{"compound": "tetragonal PdBaGeSi2", "space_group": "I4mm", "system": "(100) surface plane, film 8.8 angstroms in thickness", "method": "r²SCAN", "remark": "doubtful", "DOS near E_F (about ±0.2 eV) [states/eV per atom]": 0.366}
{"compound": "cubic CuNiTe", "space_group": "F-43m", "system": "(110) surface plane, film 10.2 angstroms in thickness", "method": "OFR2", "DOS near E_F (about ±0.2 eV) [states/eV per atom]": 0.502}
{"compound": "tetragonal IrBaGe", "space_group": "P4/nmm", "system": "(100) surface plane, film 10.5 angstroms in thickness", "method": "r²SCAN", "DOS near E_F (about ±0.2 eV) [states/eV per atom]": 0.569}
{"compound": "tetragonal Mo4BSi", "space_group": "P4/mcc", "system": "(110) surface plane, film 8.1 angstroms in thickness", "method": "HSE06", "DOS near E_F (about ±0.2 eV) [states/eV per atom]": 0.556}
{"compound": "Pt2Au", "system": "(0001) film, about 14 Å thick ({111} on the underlying cubic axes), with Ir for the outermost Pt", "method": "PBEsol", "DOS near E_F (about ±0.2 eV) [states/eV per atom]": 1.661}
{"compound": "cubic MnCrNb2", "space_group": "Fm-3m", "system": "(110) surface plane, film 8.6 angstroms in thickness", "method": "MGGAC", "DOS near E_F (about ±0.2 eV) [states/eV per atom]": 0.719, "spin polarization near the Fermi level [%]": -34.12, "maximum local spin moment [Bohr magnetons]": 3.294}
{"compound": "trigonal GaYGe", "space_group": "P3m1", "system": "(11-20) surface plane, film 10.3 angstroms in thickness", "method": "r2SCAN+D3(BJ)-ATM", "remark": "doubtful: the cell's symmetry or starting geometry may have kept it from a lower structure", "DOS near E_F (about ±0.2 eV) [states/eV per atom]": 0.358}
{"compound": "hexagonal Hf4GeC2Bi", "space_group": "P-6m2", "system": "(11-20) surface plane, film 5.0 angstroms in thickness", "method": "r²SCAN", "DOS near E_F (about ±0.2 eV) [states/eV per atom]": 0.556}
{"compound": "hexagonal Hf4GePN2", "space_group": "P-6m2", "system": "(11-20) surface plane, film 4.9 angstroms in thickness", "method": "r2SCAN+SOC", "DOS near E_F (about ±0.2 eV) [states/eV per atom]": 0.341}
{"compound": "orthorhombic In4IrLa", "space_group": "Pmma", "system": "(001) surface plane, film 22.3 angstroms in thickness", "method": "vdW-DF-C09", "DOS near E_F (about ±0.2 eV) [states/eV per atom]": 0.328}
{"compound": "tetragonal SnNiHf4", "space_group": "P4/mcc", "system": "(101) surface plane, film 6.3 angstroms in thickness", "method": "HSE06", "DOS near E_F (about ±0.2 eV) [states/eV per atom]": 0.654}
{"compound": "monoclinic AuV", "space_group": "P21/m", "system": "(010) surface plane, film 8.2 angstroms in thickness", "method": "r2SCAN+SOC", "DOS near E_F (about ±0.2 eV) [states/eV per atom]": 0.726}
{"compound": "C49 HfGe2", "system": "(110) surface plane, film 14.7 angstroms in thickness", "method": "rVV10", "DOS near E_F (about ±0.2 eV) [states/eV per atom]": 0.334}
{"compound": "Ti3NbC2N2", "space_group": "R3m", "method": "r2SCAN+rVV10", "DOS near E_F (about ±0.2 eV) [states/eV per atom]": 0.358}
{"compound": "MgLa2Zn", "space_group": "Fm-3m", "system": "(110) surface, 10.7 Å film", "method": "HSE06", "DOS near E_F (about ±0.2 eV) [states/eV per atom]": 0.780}
{"compound": "tetragonal Ga2Zr2Hf", "space_group": "P4/mbm", "method": "v2-sregTM", "DOS near E_F (about ±0.2 eV) [states/eV per atom]": 1.132}
{"compound": "hexagonal TiZr2HfN4", "space_group": "P-6m2", "system": "(11-20) surface plane, film 7.7 angstroms in thickness", "method": "HSE06", "DOS near E_F (about ±0.2 eV) [states/eV per atom]": 0.308}
{"compound": "Heusler InCu2Nd", "method": "PBEsol+SOC", "DOS near E_F (about ±0.2 eV) [states/eV per atom]": 1.757, "maximum local spin moment [Bohr magnetons]": 2.927, "largest magnitude of the atomic orbital moment μ_L [Bohr magnetons]": 2.509}
{"compound": "tetragonal AgAuPdY", "space_group": "I-4m2", "system": "(100) surface plane, film 8.3 angstroms in thickness", "method": "r²SCAN", "DOS near E_F (about ±0.2 eV) [states/eV per atom]": 0.578}
{"compound": "Y2GeSb", "space_group": "Cmcm", "system": "(001) surface, 8.2 Å film", "method": "PBEsol", "DOS near E_F (about ±0.2 eV) [states/eV per atom]": 0.554}
{"compound": "rhombohedral Cu2YMg2Ge2", "space_group": "R-3m", "method": "r²SCAN", "DOS near E_F (about ±0.2 eV) [states/eV per atom]": 0.201}
{"compound": "Ta5Mo", "space_group": "P-3m1", "method": "PBEsol", "DOS near E_F (about ±0.2 eV) [states/eV per atom]": 1.074, "Hill shear modulus [GPa]": 67.52, "polycrystalline Young's modulus (Hill) [GPa]": 183.6, "single-crystal elastic constant C11 [GPa]": 304.9, "single-crystal elastic constant C12 [GPa]": 176.9, "single-crystal elastic constant C13 [GPa]": 174.8}
{"compound": "monoclinic Ni2Ti3Si4", "space_group": "C2/m", "system": "(001) surface plane, film 6.8 angstroms in thickness", "method": "v2-sregTM", "DOS near E_F (about ±0.2 eV) [states/eV per atom]": 0.737}
{"compound": "tetragonal Ga2AuSc3", "space_group": "P4/mmm", "system": "(110) surface plane, film 4.8 angstroms in thickness", "method": "SOGGA", "remark": "doubtful", "DOS near E_F (about ±0.2 eV) [states/eV per atom]": 1.153}
{"compound": "rhombohedral HfBaAs2", "space_group": "R-3m", "system": "(11-20) surface plane, film 6.0 angstroms in thickness", "method": "r2SCAN+SOC", "DOS near E_F (about ±0.2 eV) [states/eV per atom]": 0.526}
{"compound": "orthorhombic Al6Ga2Co", "space_group": "Immm", "method": "r²SCAN", "DOS near E_F (about ±0.2 eV) [states/eV per atom]": 0.225}
{"compound": "CaRhBi", "space_group": "Pnma", "system": "(010) surface, 7.0 Å film", "method": "r²SCAN", "DOS near E_F (about ±0.2 eV) [states/eV per atom]": 0.687}
{"compound": "Ta3Cr", "system": "(110) film, about 9 Å thick, with Mn for the outermost Cr", "method": "HSE06", "DOS near E_F (about ±0.2 eV) [states/eV per atom]": 0.713}
{"compound": "RuNi2Cu", "space_group": "R3m", "system": "(11-20) surface, 5.1 Å film", "method": "HSE06", "DOS near E_F (about ±0.2 eV) [states/eV per atom]": 0.331, "spin polarization near the Fermi level [%]": -18.34, "maximum local spin moment [Bohr magnetons]": 1.672}
{"compound": "tetragonal InAg2Mg2", "space_group": "P4/mbm", "system": "(100) surface plane, film 11.3 angstroms in thickness", "method": "HISS", "remark": "doubtful", "DOS near E_F (about ±0.2 eV) [states/eV per atom]": 0.269}
{"compound": "NiAl", "space_group": "P3m1", "system": "(11-20) surface, 8.2 Å film", "method": "LDA", "DOS near E_F (about ±0.2 eV) [states/eV per atom]": 0.733}
{"compound": "tetragonal InRh8", "space_group": "I4/mmm", "system": "(110) surface plane, film 11.5 angstroms in thickness", "method": "r2SCAN+rVV10", "DOS near E_F (about ±0.2 eV) [states/eV per atom]": 1.538}